Relaxed structures from a DFT study of P at the coincidence interface of Rh(111) with Ti(0001)

They can include metastable forms and reference structures, such as a clean host or a free molecule. Learned potentials proposed many of the starting structures, and made any amorphous part.

A periodic cell (PRh95Ti52), relaxed in r2SCAN with the first 29 atoms held:
148
Lattice="10.749 0 0 -5.3745 9.3089 0 -5.3745 3.103 22.1486" pbc="T T T"
Ti -4.969 7.659 18.939
Ti -3.785 2.795 19.011
Ti -0.864 3.446 18.991
Ti 2.001 4.011 18.991
Ti 4.849 4.749 19.002
Ti -2.893 5.594 19.023
Ti 0.08 6.21 18.991
Ti 2.954 6.893 19.023
Ti -1.983 8.308 19.002
Ti 0.976 9.065 19.011
Ti -7.024 9.92 19.002
Ti -4.219 10.489 19.023
Ti -1.349 11.116 19.011
Rh 0.406 4.556 21.026
Rh -6.277 6.887 21.047
Rh -3.647 6.912 21.047
Rh -4.983 9.177 21.047
Rh -2.258 4.454 21.055
Rh -4.87 4.568 21.092
Rh 3.139 4.638 21.051
Rh -1.033 6.882 21.051
Rh 1.65 6.914 21.055
Rh -7.695 9.118 21.092
Rh -2.342 9.29 21.092
Rh -6.264 11.456 21.051
Rh -3.549 11.609 21.055
Rh 0.303 9.237 21.178
Rh -8.971 11.435 21.178
Rh -0.864 11.614 21.178
Rh 1.782 0.627 1.219
Rh 4.463 0.635 1.197
Rh 7.134 0.675 1.195
Rh 9.823 0.692 1.227
Rh 0.425 2.979 1.193
Rh 3.101 2.952 1.19
Rh 5.769 2.967 1.195
Rh 8.453 2.99 1.193
Rh -0.939 5.294 1.192
Rh 1.752 5.316 1.194
Rh 4.41 5.29 1.224
Rh 7.094 5.295 1.222
Rh -2.246 7.605 1.221
Rh 0.434 7.642 1.189
Rh 3.11 7.671 1.223
Rh 5.787 7.634 1.26
Rh -0.925 2.204 3.397
Rh 1.761 2.183 3.397
Rh 4.447 2.171 3.382
Rh 7.136 2.191 3.392
Rh -2.273 4.513 3.396
Rh 0.415 4.512 3.394
Rh 3.091 4.502 3.39
Rh 5.781 4.507 3.396
Rh -3.61 6.834 3.407
Rh -0.919 6.829 3.392
Rh 1.759 6.839 3.391
Rh 4.44 6.842 3.404
Rh -4.954 9.179 3.409
Rh -2.257 9.159 3.389
Rh 0.42 9.164 3.378
Rh 3.106 9.185 3.4
Rh 0.438 1.408 5.59
Rh 3.12 1.404 5.582
Rh 5.802 1.383 5.577
Rh 8.492 1.391 5.59
Rh -0.92 3.721 5.591
Rh 1.766 3.736 5.59
Rh 4.455 3.704 5.554
Rh 7.138 3.702 5.583
Rh -2.273 6.039 5.586
Rh 5.793 6.043 5.563
Rh 0.409 6.055 5.588
Rh 3.096 6.053 5.563
Rh -3.593 8.39 5.559
Rh -0.928 8.376 5.579
Rh 1.744 8.384 5.559
Rh 4.452 8.386 5.567
Rh 4.451 5.238 7.74
Rh -4.931 7.606 7.74
Rh 3.076 7.603 7.749
Rh -2.247 2.916 7.797
Rh 0.436 2.948 7.801
Rh 5.807 2.897 7.776
Rh 3.111 2.965 7.78
Rh -3.595 5.206 7.759
Rh -0.933 5.248 7.796
Rh 1.721 5.269 7.776
Rh -2.292 7.555 7.77
Rh 0.388 7.584 7.781
Rh -6.253 9.948 7.772
Rh -3.575 9.939 7.775
Rh -0.914 9.903 7.775
Rh 1.804 9.902 7.789
P 4.44 6.82 9.441
Rh 4.45 2.085 10.047
Rh 5.706 4.33 10.045
Rh 3.107 4.696 10.031
Rh -3.821 6.641 10.008
Rh -2.191 9.069 10.031
Rh 0.436 9.15 10.048
Rh 7.175 2.045 10.107
Rh -0.819 2.099 10.102
Rh 1.861 2.208 10.088
Rh -2.317 4.382 10.091
Rh 0.418 4.514 10.117
Rh -1.034 6.757 10.087
Rh 1.689 6.907 10.097
Rh 3.34 9 10.063
Rh -4.771 9.11 10.065
Ti 4.519 6.633 11.812
Ti -2.161 2.38 12.133
Ti 0.739 2.992 12.147
Ti 3.699 3.673 12.076
Ti -4.058 4.573 12.141
Ti -1.203 5.195 12.137
Ti -3.27 7.429 12.095
Ti -0.394 8.019 12.109
Ti 2.328 8.772 12.128
Ti -2.598 10.2 12.107
Ti 0.347 10.948 12.149
Ti 1.655 5.752 12.174
Ti -5.583 9.546 12.189
Ti 4.87 4.939 14.326
Ti 2.934 7.073 14.332
Ti -5.011 7.692 14.324
Ti 4.084 2.028 14.421
Ti -3.787 2.775 14.419
Ti -0.87 3.47 14.389
Ti 2.038 4.125 14.419
Ti -2.875 5.648 14.401
Ti -0.003 6.353 14.403
Ti -2.071 8.494 14.408
Ti 0.785 9.213 14.436
Ti -7.122 9.955 14.438
Ti -4.167 10.598 14.403
Ti 0.775 2.902 16.743
Ti 3.734 3.62 16.733
Ti -4.169 4.43 16.692
Ti -1.254 5.098 16.742
Ti 1.677 5.799 16.732
Ti -6.224 6.485 16.661
Ti -3.312 7.26 16.693
Ti -0.423 7.965 16.744
Ti 2.49 8.604 16.71
Ti -5.415 9.362 16.687
Ti -2.54 10.087 16.718
Ti -7.498 11.545 16.742
Ti 0.396 10.799 16.771

A periodic cell (PRh95Ti52), relaxed in r2SCAN with the first 29 atoms held:
148
Lattice="10.749 0 0 -5.3745 9.3089 0 -5.3745 3.103 22.1486" pbc="T T T"
Ti -4.969 7.659 18.939
Ti -3.785 2.795 19.011
Ti -0.864 3.446 18.991
Ti 2.001 4.011 18.991
Ti 4.849 4.749 19.002
Ti -2.893 5.594 19.023
Ti 0.08 6.21 18.991
Ti 2.954 6.893 19.023
Ti -1.983 8.308 19.002
Ti 0.976 9.065 19.011
Ti -7.024 9.92 19.002
Ti -4.219 10.489 19.023
Ti -1.349 11.116 19.011
Rh 0.406 4.556 21.026
Rh -6.277 6.887 21.047
Rh -3.647 6.912 21.047
Rh -4.983 9.177 21.047
Rh -2.258 4.454 21.055
Rh -4.87 4.568 21.092
Rh 3.139 4.638 21.051
Rh -1.033 6.882 21.051
Rh 1.65 6.914 21.055
Rh -7.695 9.118 21.092
Rh -2.342 9.29 21.092
Rh -6.264 11.456 21.051
Rh -3.549 11.609 21.055
Rh 0.303 9.237 21.178
Rh -8.971 11.435 21.178
Rh -0.864 11.614 21.178
Rh 1.769 0.664 1.221
Rh 4.449 0.677 1.193
Rh 7.118 0.709 1.196
Rh 9.81 0.725 1.225
Rh 0.411 3.016 1.192
Rh 3.086 2.994 1.192
Rh 5.752 3.008 1.192
Rh 8.438 3.028 1.194
Rh -0.951 5.333 1.19
Rh 4.393 5.332 1.224
Rh 7.079 5.334 1.218
Rh 1.736 5.357 1.192
Rh -2.258 7.648 1.226
Rh 0.419 7.684 1.193
Rh 3.093 7.708 1.222
Rh 5.771 7.672 1.261
Rh 1.737 2.249 3.391
Rh 4.422 2.245 3.383
Rh -0.95 2.261 3.395
Rh 7.115 2.252 3.381
Rh -2.296 4.569 3.38
Rh 0.392 4.578 3.392
Rh 3.066 4.573 3.393
Rh 5.755 4.571 3.396
Rh -3.634 6.896 3.408
Rh -0.939 6.892 3.393
Rh 1.738 6.904 3.399
Rh 4.416 6.903 3.411
Rh -4.978 9.235 3.408
Rh -2.282 9.221 3.393
Rh 0.403 9.226 3.389
Rh 3.083 9.241 3.403
Rh 0.387 1.49 5.567
Rh 3.091 1.493 5.558
Rh 5.775 1.483 5.55
Rh 8.453 1.473 5.593
Rh -0.956 3.801 5.588
Rh 1.733 3.818 5.582
Rh 4.422 3.815 5.575
Rh 7.115 3.788 5.573
Rh -2.296 6.109 5.569
Rh 0.376 6.132 5.592
Rh 3.063 6.146 5.588
Rh 5.764 6.129 5.576
Rh -3.633 8.461 5.57
Rh -0.957 8.456 5.57
Rh 1.716 8.466 5.594
Rh 4.417 8.468 5.584
Rh -3.642 5.302 7.742
Rh -4.993 7.688 7.74
Rh -3.629 10.081 7.715
Rh -2.277 3.004 7.795
Rh 5.753 3.035 7.758
Rh 0.396 3.054 7.777
Rh 3.076 3.096 7.77
Rh -0.966 5.339 7.794
Rh 1.708 5.385 7.795
Rh 4.398 5.407 7.768
Rh -2.334 7.65 7.793
Rh 0.367 7.672 7.792
Rh 3.036 7.716 7.775
Rh -6.286 10.009 7.789
Rh -0.957 10.027 7.755
Rh 1.717 10.021 7.79
P -2.124 9.112 9.555
Rh 4.412 2.272 10.023
Rh 5.643 4.538 10.045
Rh -3.761 6.707 9.96
Rh 4.389 7.149 10.004
Rh -4.493 9.174 10.031
Rh 3.045 9.376 10.049
Rh -0.801 2.175 10.06
Rh 7.018 2.25 10.061
Rh 1.839 2.351 10.051
Rh -2.333 4.458 10.093
Rh 0.379 4.598 10.116
Rh 3.064 4.746 10.08
Rh -1.099 6.868 10.126
Rh 1.649 7.017 10.1
Rh 0.228 9.26 10.152
Ti -2.473 10.027 11.915
Ti -2.115 2.176 12.066
Ti 3.703 3.473 12.095
Ti -4.017 4.341 12.124
Ti 1.697 5.617 12.144
Ti 4.603 6.271 12.095
Ti -3.204 7.22 12.128
Ti 2.518 8.443 12.125
Ti -5.489 9.289 12.095
Ti 0.77 2.831 12.155
Ti -1.164 5.036 12.161
Ti -0.264 7.827 12.19
Ti 0.467 10.73 12.191
Ti -2.013 8.389 14.347
Ti -4.048 10.411 14.309
Ti -3.703 2.648 14.43
Ti -0.84 3.305 14.393
Ti 2.094 4.029 14.401
Ti 4.966 4.696 14.405
Ti -2.871 5.504 14.395
Ti 0.048 6.178 14.417
Ti 2.929 6.886 14.382
Ti -4.976 7.601 14.365
Ti -7.027 9.822 14.391
Ti -1.265 11.144 14.383
Ti 0.895 9.059 14.456
Ti 0.81 2.83 16.727
Ti 3.741 3.546 16.739
Ti -4.119 4.36 16.715
Ti -1.24 5.033 16.743
Ti 1.687 5.728 16.745
Ti -6.196 6.411 16.693
Ti -3.276 7.195 16.682
Ti -0.4 7.904 16.738
Ti 2.542 8.558 16.708
Ti -5.396 9.333 16.687
Ti -2.524 10.012 16.696
Ti -7.481 11.459 16.741
Ti 0.406 10.758 16.767

A periodic cell (PRh95Ti52), relaxed in r2SCAN with the first 29 atoms held:
148
Lattice="10.749 0 0 -5.3745 9.3089 0 -5.3745 3.103 22.1486" pbc="T T T"
Ti -4.969 7.659 18.939
Ti -3.785 2.795 19.011
Ti -0.864 3.446 18.991
Ti 2.001 4.011 18.991
Ti 4.849 4.749 19.002
Ti -2.893 5.594 19.023
Ti 0.08 6.21 18.991
Ti 2.954 6.893 19.023
Ti -1.983 8.308 19.002
Ti 0.976 9.065 19.011
Ti -7.024 9.92 19.002
Ti -4.219 10.489 19.023
Ti -1.349 11.116 19.011
Rh 0.406 4.556 21.026
Rh -6.277 6.887 21.047
Rh -3.647 6.912 21.047
Rh -4.983 9.177 21.047
Rh -2.258 4.454 21.055
Rh -4.87 4.568 21.092
Rh 3.139 4.638 21.051
Rh -1.033 6.882 21.051
Rh 1.65 6.914 21.055
Rh -7.695 9.118 21.092
Rh -2.342 9.29 21.092
Rh -6.264 11.456 21.051
Rh -3.549 11.609 21.055
Rh 0.303 9.237 21.178
Rh -8.971 11.435 21.178
Rh -0.864 11.614 21.178
Rh 1.789 0.655 1.221
Rh 4.467 0.667 1.196
Rh 7.137 0.703 1.193
Rh 9.828 0.719 1.227
Rh 0.432 3.007 1.192
Rh 3.105 2.983 1.192
Rh 5.772 2.997 1.195
Rh 8.457 3.018 1.19
Rh -0.934 5.323 1.195
Rh 1.754 5.346 1.194
Rh 4.411 5.32 1.224
Rh 7.097 5.324 1.222
Rh -2.241 7.638 1.224
Rh 0.436 7.675 1.192
Rh 3.111 7.697 1.222
Rh 5.791 7.661 1.26
Rh -0.914 2.244 3.385
Rh 1.771 2.233 3.397
Rh 4.452 2.226 3.392
Rh 7.14 2.238 3.387
Rh -2.266 4.559 3.391
Rh 0.424 4.563 3.397
Rh 3.097 4.554 3.395
Rh 5.782 4.553 3.397
Rh -3.607 6.88 3.404
Rh -0.909 6.879 3.392
Rh 1.767 6.889 3.398
Rh 4.442 6.888 3.409
Rh -4.946 9.222 3.406
Rh -2.251 9.208 3.396
Rh 0.431 9.213 3.389
Rh 3.114 9.228 3.392
Rh 0.443 1.469 5.583
Rh 3.132 1.466 5.586
Rh 5.807 1.456 5.577
Rh 8.502 1.454 5.57
Rh -0.913 3.777 5.577
Rh 1.771 3.798 5.59
Rh 4.456 3.791 5.58
Rh 7.148 3.768 5.576
Rh -2.261 6.097 5.571
Rh 0.415 6.117 5.591
Rh 3.098 6.124 5.586
Rh 5.796 6.11 5.573
Rh -3.599 8.444 5.562
Rh -0.912 8.438 5.574
Rh 1.768 8.447 5.578
Rh 4.46 8.447 5.58
Rh -3.629 5.288 7.737
Rh -4.929 7.663 7.742
Rh -2.292 7.653 7.734
Rh -2.223 2.981 7.763
Rh 0.451 3.019 7.787
Rh 3.117 3.04 7.793
Rh 5.795 3.008 7.784
Rh -0.937 5.316 7.812
Rh 1.762 5.351 7.785
Rh 4.429 5.371 7.761
Rh 0.408 7.668 7.818
Rh 3.098 7.69 7.771
Rh -6.23 9.994 7.766
Rh -3.561 10.019 7.752
Rh -0.903 9.999 7.781
Rh 1.808 10.009 7.758
P -0.947 6.747 9.68
Rh -2.309 4.424 10.018
Rh 5.716 4.553 10.012
Rh -3.541 6.75 9.996
Rh 4.479 7.002 9.979
Rh -4.704 9.163 9.998
Rh 0.553 9.301 10.03
Rh 3.198 9.295 10.033
Rh -0.778 2.183 10.082
Rh 4.496 2.197 10.082
Rh 7.13 2.223 10.095
Rh 1.885 2.266 10.092
Rh 0.416 4.599 10.119
Rh 3.096 4.69 10.085
Rh 1.693 6.973 10.097
Rh -2.005 8.98 10.062
Ti -0.405 7.893 11.983
Ti -2.174 2.231 12.097
Ti 3.676 3.499 12.099
Ti -4.109 4.326 12.124
Ti -1.274 5.111 12.061
Ti 4.52 6.3 12.143
Ti 2.404 8.501 12.129
Ti -5.612 9.353 12.087
Ti -2.671 10.105 12.052
Ti 0.693 2.907 12.161
Ti 1.668 5.643 12.176
Ti -3.409 7.334 12.172
Ti 0.334 10.694 12.195
Ti -0.048 6.243 14.329
Ti -3.794 2.643 14.43
Ti -0.916 3.401 14.374
Ti 2.05 4.036 14.405
Ti 4.901 4.737 14.414
Ti -2.953 5.514 14.374
Ti 2.878 6.936 14.405
Ti -5.048 7.681 14.387
Ti -2.024 8.392 14.354
Ti 0.79 9.03 14.409
Ti -7.115 9.85 14.404
Ti -4.205 10.462 14.362
Ti -1.328 11.207 14.423
Ti 0.778 2.852 16.73
Ti 3.711 3.565 16.743
Ti -4.146 4.367 16.71
Ti -1.266 5.064 16.732
Ti 1.645 5.741 16.735
Ti -6.222 6.426 16.698
Ti -3.303 7.207 16.676
Ti -0.42 7.911 16.73
Ti 2.496 8.584 16.714
Ti -5.44 9.34 16.699
Ti -2.562 10.016 16.702
Ti -7.5 11.489 16.739
Ti 0.385 10.75 16.764

A periodic cell (PRh95Ti52), relaxed in r2SCAN with the first 29 atoms held:
148
Lattice="10.749 0 0 -5.3745 9.3089 0 -5.3745 3.103 22.1486" pbc="T T T"
Ti -4.969 7.659 18.939
Ti -3.785 2.795 19.011
Ti -0.864 3.446 18.991
Ti 2.001 4.011 18.991
Ti 4.849 4.749 19.002
Ti -2.893 5.594 19.023
Ti 0.08 6.21 18.991
Ti 2.954 6.893 19.023
Ti -1.983 8.308 19.002
Ti 0.976 9.065 19.011
Ti -7.024 9.92 19.002
Ti -4.219 10.489 19.023
Ti -1.349 11.116 19.011
Rh 0.406 4.556 21.026
Rh -6.277 6.887 21.047
Rh -3.647 6.912 21.047
Rh -4.983 9.177 21.047
Rh -2.258 4.454 21.055
Rh -4.87 4.568 21.092
Rh 3.139 4.638 21.051
Rh -1.033 6.882 21.051
Rh 1.65 6.914 21.055
Rh -7.695 9.118 21.092
Rh -2.342 9.29 21.092
Rh -6.264 11.456 21.051
Rh -3.549 11.609 21.055
Rh 0.303 9.237 21.178
Rh -8.971 11.435 21.178
Rh -0.864 11.614 21.178
Rh 1.78 0.655 1.221
Rh 4.459 0.669 1.194
Rh 7.129 0.704 1.196
Rh 9.82 0.717 1.225
Rh 0.42 3.008 1.198
Rh 3.098 2.983 1.192
Rh 5.764 2.998 1.196
Rh 8.449 3.02 1.192
Rh -0.944 5.325 1.191
Rh 1.746 5.348 1.193
Rh 4.403 5.321 1.222
Rh 7.09 5.325 1.22
Rh -2.249 7.639 1.224
Rh 0.429 7.677 1.194
Rh 3.105 7.7 1.222
Rh 5.782 7.663 1.26
Rh -0.929 2.246 3.39
Rh 1.757 2.233 3.394
Rh 4.441 2.229 3.388
Rh 7.128 2.24 3.39
Rh -2.28 4.562 3.389
Rh 0.408 4.562 3.388
Rh 3.084 4.559 3.391
Rh 5.771 4.556 3.397
Rh -3.617 6.88 3.407
Rh -0.922 6.883 3.394
Rh 1.754 6.892 3.399
Rh 4.431 6.89 3.408
Rh -4.958 9.221 3.407
Rh -2.264 9.207 3.396
Rh 0.42 9.216 3.39
Rh 3.098 9.228 3.401
Rh 0.425 1.466 5.579
Rh 3.107 1.475 5.567
Rh 5.792 1.461 5.574
Rh 8.479 1.456 5.58
Rh -0.932 3.776 5.576
Rh 1.751 3.803 5.578
Rh 4.439 3.796 5.577
Rh 7.131 3.77 5.581
Rh -2.275 6.099 5.581
Rh 0.398 6.112 5.58
Rh 3.082 6.128 5.585
Rh 5.782 6.11 5.574
Rh -3.606 8.442 5.576
Rh -0.933 8.443 5.58
Rh 1.741 8.448 5.589
Rh 4.44 8.451 5.58
Rh -4.956 7.675 7.732
Rh -3.572 10.017 7.749
Rh -2.257 2.982 7.78
Rh 0.43 3.019 7.778
Rh 5.77 3.034 7.784
Rh 3.082 3.055 7.765
Rh -3.62 5.293 7.756
Rh -0.936 5.291 7.766
Rh 1.727 5.364 7.785
Rh 4.411 5.373 7.76
Rh -2.297 7.636 7.775
Rh 0.364 7.653 7.811
Rh 3.08 7.686 7.763
Rh -6.25 10.003 7.763
Rh -0.945 10.018 7.759
Rh 1.75 9.997 7.826
P 0.535 9.199 9.731
Rh -3.668 6.798 9.931
Rh 4.444 2.286 10.034
Rh 5.696 4.573 10.043
Rh 4.435 7.003 9.964
Rh -4.718 9.184 9.998
Rh -0.806 2.188 10.064
Rh 1.869 2.248 10.065
Rh 7.048 2.156 10.072
Rh -2.345 4.41 10.103
Rh 0.421 4.539 10.093
Rh 3.066 4.71 10.086
Rh -1.046 6.688 10.066
Rh 1.654 7.079 10.097
Rh -1.916 9.106 10.086
Rh 3.224 9.304 10.068
Ti -0.34 7.888 12.046
Ti -2.146 2.191 12.092
Ti 0.708 2.887 12.136
Ti 3.684 3.516 12.109
Ti -4.069 4.311 12.137
Ti 1.657 5.651 12.137
Ti 4.584 6.297 12.127
Ti -3.232 7.274 12.106
Ti 2.478 8.484 12.134
Ti -5.536 9.327 12.117
Ti -2.647 10.114 12.088
Ti 0.335 10.686 12.055
Ti -1.207 5.077 12.158
Ti -3.771 2.615 14.4
Ti -0.889 3.355 14.386
Ti 2.049 4.033 14.384
Ti 4.927 4.739 14.43
Ti -2.93 5.516 14.389
Ti 0.006 6.25 14.376
Ti 2.908 6.918 14.382
Ti -4.975 7.655 14.362
Ti -2.02 8.379 14.376
Ti 0.829 9.082 14.384
Ti -7.062 9.827 14.417
Ti -4.169 10.486 14.377
Ti -1.256 11.197 14.395
Ti 0.787 2.855 16.736
Ti 3.713 3.555 16.74
Ti -4.128 4.351 16.709
Ti -1.256 5.061 16.738
Ti 1.674 5.731 16.736
Ti -6.203 6.437 16.692
Ti -3.295 7.201 16.684
Ti -0.407 7.921 16.732
Ti 2.502 8.57 16.706
Ti -5.415 9.331 16.698
Ti -2.539 10.019 16.704
Ti -7.496 11.478 16.738
Ti 0.401 10.757 16.755

A periodic cell (PRh95Ti52), relaxed in r2SCAN with the first 29 atoms held:
148
Lattice="10.749 0 0 -5.3745 9.3089 0 -5.3745 3.103 22.1486" pbc="T T T"
Ti -4.969 7.659 18.939
Ti -3.785 2.795 19.011
Ti -0.864 3.446 18.991
Ti 2.001 4.011 18.991
Ti 4.849 4.749 19.002
Ti -2.893 5.594 19.023
Ti 0.08 6.21 18.991
Ti 2.954 6.893 19.023
Ti -1.983 8.308 19.002
Ti 0.976 9.065 19.011
Ti -7.024 9.92 19.002
Ti -4.219 10.489 19.023
Ti -1.349 11.116 19.011
Rh 0.406 4.556 21.026
Rh -6.277 6.887 21.047
Rh -3.647 6.912 21.047
Rh -4.983 9.177 21.047
Rh -2.258 4.454 21.055
Rh -4.87 4.568 21.092
Rh 3.139 4.638 21.051
Rh -1.033 6.882 21.051
Rh 1.65 6.914 21.055
Rh -7.695 9.118 21.092
Rh -2.342 9.29 21.092
Rh -6.264 11.456 21.051
Rh -3.549 11.609 21.055
Rh 0.303 9.237 21.178
Rh -8.971 11.435 21.178
Rh -0.864 11.614 21.178
Rh 1.756 0.646 1.222
Rh 4.434 0.657 1.194
Rh 7.104 0.693 1.196
Rh 9.794 0.71 1.225
Rh 0.398 2.998 1.194
Rh 3.075 2.974 1.187
Rh 5.738 2.986 1.193
Rh 8.425 3.007 1.193
Rh -0.964 5.315 1.19
Rh 1.724 5.341 1.192
Rh 4.38 5.315 1.219
Rh 7.07 5.316 1.223
Rh -2.269 7.628 1.222
Rh 0.407 7.666 1.191
Rh 3.082 7.692 1.22
Rh 5.759 7.656 1.257
Rh -0.968 2.233 3.392
Rh 1.719 2.218 3.392
Rh 4.401 2.21 3.384
Rh 7.087 2.223 3.392
Rh -2.322 4.546 3.39
Rh 0.372 4.55 3.39
Rh 3.049 4.544 3.385
Rh 5.74 4.541 3.385
Rh -3.654 6.865 3.397
Rh -0.959 6.867 3.394
Rh 1.717 6.88 3.392
Rh 4.398 6.878 3.403
Rh -4.994 9.211 3.407
Rh -2.302 9.192 3.4
Rh 0.38 9.2 3.392
Rh 3.062 9.217 3.397
Rh 4.406 3.774 5.547
Rh 3.059 1.447 5.579
Rh 5.733 1.439 5.586
Rh 8.432 1.439 5.583
Rh 0.383 1.451 5.583
Rh 7.085 3.748 5.584
Rh -0.982 3.767 5.566
Rh 1.715 3.782 5.567
Rh -2.33 6.079 5.574
Rh 0.355 6.098 5.582
Rh 3.04 6.106 5.576
Rh 5.735 6.081 5.568
Rh -3.663 8.416 5.571
Rh -0.989 8.421 5.584
Rh 1.693 8.435 5.582
Rh 4.395 8.429 5.57
Rh 3.067 3.031 7.747
Rh -5.025 7.611 7.72
Rh 3.009 7.679 7.748
Rh -2.303 2.963 7.786
Rh 0.368 3.038 7.765
Rh 5.719 2.987 7.769
Rh -3.675 5.263 7.76
Rh -1.007 5.302 7.769
Rh 4.362 5.338 7.752
Rh 1.682 5.37 7.772
Rh -2.355 7.593 7.752
Rh 0.322 7.642 7.788
Rh -0.984 9.942 7.789
Rh -6.327 9.962 7.751
Rh -3.646 9.98 7.834
Rh 1.698 9.986 7.805
P 1.801 2.297 9.574
Rh 5.539 4.472 10.031
Rh -3.801 6.699 10.007
Rh 4.279 6.923 9.96
Rh -2.351 9.05 10.042
Rh -4.973 9.057 9.956
Rh 3.086 9.386 10.045
Rh -0.636 2.145 10.096
Rh 4.156 2.167 10.146
Rh 6.926 2.231 10.103
Rh -2.335 4.389 10.074
Rh 0.336 4.621 10.052
Rh 2.937 4.559 10.127
Rh -1.099 6.789 10.098
Rh 1.622 6.979 10.077
Rh 0.306 9.248 10.084
Ti -2.062 2.245 12.036
Ti 0.89 2.941 12.01
Ti -3.961 4.436 12.061
Ti -1.109 5.092 12.149
Ti 1.764 5.707 12.136
Ti 4.727 6.412 12.129
Ti -3.143 7.326 12.122
Ti -0.293 7.922 12.111
Ti 2.528 8.503 12.103
Ti -2.38 10.115 12.139
Ti 3.923 3.61 12.203
Ti -5.424 9.418 12.159
Ti 0.522 10.761 12.197
Ti -0.743 3.334 14.331
Ti -4.064 10.565 14.337
Ti -3.655 2.73 14.412
Ti 2.113 4.058 14.373
Ti 5.051 4.804 14.427
Ti -2.834 5.554 14.372
Ti 0.094 6.274 14.394
Ti 3 6.953 14.384
Ti -4.888 7.683 14.387
Ti -1.969 8.402 14.419
Ti 0.906 9.089 14.431
Ti -7.05 9.87 14.397
Ti -1.172 11.225 14.45
Ti 0.828 2.872 16.73
Ti 3.741 3.581 16.743
Ti -4.098 4.375 16.718
Ti -1.221 5.058 16.729
Ti 1.71 5.747 16.739
Ti -6.174 6.452 16.704
Ti -3.261 7.201 16.7
Ti -0.375 7.933 16.745
Ti 2.545 8.58 16.709
Ti -5.381 9.365 16.677
Ti -2.523 10.034 16.715
Ti -7.453 11.5 16.733
Ti 0.447 10.774 16.765

A periodic cell (PRh95Ti52), relaxed in r2SCAN with the first 29 atoms held:
148
Lattice="10.749 0 0 -5.3745 9.3089 0 -5.3745 3.103 22.1486" pbc="T T T"
Ti -4.969 7.659 18.939
Ti -3.785 2.795 19.011
Ti -0.864 3.446 18.991
Ti 2.001 4.011 18.991
Ti 4.849 4.749 19.002
Ti -2.893 5.594 19.023
Ti 0.08 6.21 18.991
Ti 2.954 6.893 19.023
Ti -1.983 8.308 19.002
Ti 0.976 9.065 19.011
Ti -7.024 9.92 19.002
Ti -4.219 10.489 19.023
Ti -1.349 11.116 19.011
Rh 0.406 4.556 21.026
Rh -6.277 6.887 21.047
Rh -3.647 6.912 21.047
Rh -4.983 9.177 21.047
Rh -2.258 4.454 21.055
Rh -4.87 4.568 21.092
Rh 3.139 4.638 21.051
Rh -1.033 6.882 21.051
Rh 1.65 6.914 21.055
Rh -7.695 9.118 21.092
Rh -2.342 9.29 21.092
Rh -6.264 11.456 21.051
Rh -3.549 11.609 21.055
Rh 0.303 9.237 21.178
Rh -8.971 11.435 21.178
Rh -0.864 11.614 21.178
Rh 1.794 0.668 1.222
Rh 4.469 0.681 1.19
Rh 7.143 0.717 1.178
Rh 9.838 0.729 1.224
Rh 0.435 3.02 1.195
Rh 3.108 2.995 1.192
Rh 5.771 3.009 1.189
Rh 8.463 3.032 1.185
Rh -0.93 5.337 1.196
Rh 4.413 5.332 1.223
Rh 7.1 5.337 1.22
Rh 1.758 5.358 1.193
Rh -2.238 7.651 1.227
Rh 0.441 7.685 1.188
Rh 3.114 7.709 1.216
Rh 5.794 7.673 1.259
Rh 1.776 2.249 3.4
Rh 4.458 2.243 3.39
Rh -0.908 2.27 3.4
Rh 7.145 2.251 3.368
Rh -2.257 4.57 3.376
Rh 0.429 4.581 3.401
Rh 3.101 4.573 3.394
Rh 5.79 4.571 3.392
Rh -3.592 6.9 3.404
Rh -0.899 6.896 3.388
Rh 1.772 6.91 3.399
Rh 4.449 6.911 3.402
Rh -4.943 9.248 3.395
Rh -2.242 9.224 3.394
Rh 0.451 9.241 3.36
Rh 3.111 9.256 3.382
Rh 7.163 3.784 5.543
Rh 5.788 6.131 5.549
Rh 4.45 8.49 5.538
Rh 0.454 1.484 5.585
Rh 3.139 1.502 5.583
Rh 5.82 1.486 5.572
Rh 8.5 1.485 5.583
Rh -0.907 3.806 5.593
Rh 1.778 3.817 5.594
Rh 4.465 3.815 5.58
Rh -2.258 6.136 5.61
Rh 0.432 6.129 5.594
Rh 3.101 6.151 5.586
Rh -3.578 8.462 5.601
Rh -0.885 8.486 5.561
Rh 1.772 8.477 5.579
P -2.014 7.683 7.455
Rh -3.649 5.245 7.681
Rh -5.02 7.715 7.662
Rh -2.22 3.026 7.787
Rh 0.477 3.041 7.792
Rh 5.806 3.047 7.79
Rh 3.141 3.068 7.795
Rh -0.914 5.35 7.805
Rh 1.77 5.379 7.796
Rh 4.434 5.389 7.765
Rh 0.399 7.681 7.822
Rh 3.12 7.72 7.772
Rh -6.236 10.039 7.76
Rh -3.528 10.042 7.762
Rh -0.883 10.046 7.804
Rh 1.788 10.027 7.786
Rh -3.323 7.039 9.388
Rh 5.841 4.757 10.041
Rh 4.57 7.075 9.997
Rh -4.718 9.236 9.98
Rh -0.785 2.242 10.085
Rh 1.933 2.29 10.092
Rh 4.577 2.326 10.111
Rh 7.185 2.297 10.067
Rh -2.267 4.593 10.083
Rh 0.482 4.576 10.104
Rh 3.172 4.71 10.076
Rh 1.841 7.006 10.088
Rh -2.069 9.205 10.08
Rh 0.539 9.276 10.118
Rh 3.205 9.342 10.055
Rh -0.848 6.856 10.178
Ti -3.392 7.119 11.806
Ti -2.169 2.142 12.114
Ti 0.687 2.857 12.134
Ti 3.615 3.457 12.127
Ti -4.154 4.175 12.139
Ti 1.6 5.646 12.126
Ti 4.465 6.221 12.13
Ti 2.402 8.489 12.144
Ti -5.578 9.27 12.098
Ti -2.688 10.037 12.133
Ti -1.229 5.05 12.175
Ti -0.459 7.886 12.213
Ti 0.325 10.665 12.171
Ti -2.989 5.519 14.331
Ti -4.985 7.597 14.305
Ti -3.788 2.59 14.442
Ti -0.927 3.32 14.406
Ti 2.006 4.014 14.384
Ti 4.889 4.687 14.425
Ti 2.852 6.889 14.393
Ti -2.173 8.288 14.365
Ti -7.111 9.775 14.418
Ti -4.24 10.491 14.4
Ti -1.303 11.141 14.427
Ti -0.01 6.175 14.451
Ti 0.795 9.054 14.467
Ti 0.769 2.856 16.741
Ti 3.688 3.539 16.741
Ti -4.136 4.349 16.706
Ti -1.3 5.039 16.741
Ti 1.666 5.714 16.747
Ti -6.218 6.431 16.688
Ti -3.327 7.172 16.674
Ti -0.445 7.915 16.74
Ti 2.481 8.547 16.723
Ti -5.431 9.297 16.689
Ti -2.561 9.993 16.705
Ti -7.499 11.448 16.747
Ti 0.385 10.755 16.778
